HISS predicts that N-site Sb (Sb_N) in beta-silicon nitride (on the N site with 3 Si neighbours at a mean 1.74 Å, net spin 0 μB at charge 0 and 1 μB at charge -1) (remark: it has rearranged away from the named sites; one charge is never the lowest (negative U)) has a mass-weighted displacement ΔQ between charge states 0 and -1 of 2.40 amu^½ Å and a maximum atomic displacement between charge states 0 and -1 of 0.26 Å. r2SCAN predicts that a Ga vacancy defect next to Ga-site B (Vac_Ga–B_Ga) in GaN (gallium nitride) (net spin 2 μB at charge -1 and 1 μB at charge -2) has a mass-weighted displacement ΔQ between charge states -1 and -2 of 1.35 amu^½ Å and a maximum atomic displacement between charge states -1 and -2 of 0.08 Å. DD-r2SCAN predicts that an interstitial H atom (H_i) in zircon-type hafnium silicate (net spin 0 μB at charge +1 and 1 μB at charge 0) (remark: one charge is never the lowest (negative U)) has a mass-weighted displacement ΔQ between charge states +1 and 0 of 3.57 amu^½ Å and a maximum atomic displacement between charge states +1 and 0 of 0.73 Å. HISS gives Hf-site Ta (Ta_Hf) in monoclinic hafnium oxide (net spin 1 μB at charge 0 and 2 μB at charge -1) a mass-weighted displacement ΔQ between charge states 0 and -1 of 1.50 amu^½ Å and a maximum atomic displacement between charge states 0 and -1 of 0.11 Å. HISS gives substitutional Pt (Pt_Si) in Si (silicon) (net spin 0 μB at charge 0 and 1 μB at charge -1) (remark: the spin is unsure) a mass-weighted displacement ΔQ between charge states 0 and -1 of 2.18 amu^½ Å and a maximum atomic displacement between charge states 0 and -1 of 0.13 Å. r2SCAN predicts that a C vacancy defect next to Si-site As (Vac_C–As_Si) in 4H-silicon carbide (P63mc) (on the hexagonal site of C and the hexagonal site of Si, net spin 0 μB at charge +1 and 1 μB at charge 0) has a mass-weighted displacement ΔQ between charge states +1 and 0 of 1.82 amu^½ Å and a maximum atomic displacement between charge states +1 and 0 of 0.20 Å. r2SCAN predicts that Tc on Ga's site in cubic GaP (net spin 0 μB at charge 0 and 1 μB at charge -1) has a mass-weighted displacement ΔQ between charge states 0 and -1 of 1.86 amu^½ Å and a maximum atomic displacement between charge states 0 and -1 of 0.13 Å. r2SCAN predicts that an interstitial H atom next to Si-site Mg (H_i–Mg_Si) in alpha-quartz silica (P3221) (net spin 0 μB at charge +1 and 1 μB at charge 0, in a metastable form at charge 0) (remark: it has rearranged away from the named sites) has a mass-weighted displacement ΔQ between charge states +1 and 0 of 8.13 amu^½ Å and a maximum atomic displacement between charge states +1 and 0 of 0.83 Å. r2SCAN gives Au on Ge's site in diamond-cubic Ge (Fd-3m) (net spin 0 μB at charge -1 and 1 μB at charge -2) (remark: the spin is unsure; one charge would lose its carrier to a band) a mass-weighted displacement ΔQ between charge states -1 and -2 of 2.12 amu^½ Å and a maximum atomic displacement between charge states -1 and -2 of 0.07 Å. r2SCAN gives Hg on Ga's site in beta-Ga2O3 (C2/m) (on the Ga site with 6 O neighbours at a mean 2.00 Å, net spin 2 μB at charge +1 and 1 μB at charge 0) a mass-weighted displacement ΔQ between charge states +1 and 0 of 1.93 amu^½ Å and a maximum atomic displacement between charge states +1 and 0 of 0.16 Å. HSE06 gives oxygen vacancy near the a-Al2O3/a-In3GaZn2O8 interface (2.3 Å into the amorphous In3GaZn2O8 from interface 1, at a site bonded to 2 Ga + 1 Zn) (remark: one site in one model; one charge is only metastable; the glass itself may hold the carrier; includes a wider rearrangement of the stack; not converged with the cell's size; a lower structure may be missing; this method missed its lab check; includes rebonding) a mass-weighted displacement ΔQ between charge states +2 and 0 of 31.2 amu^½ Å.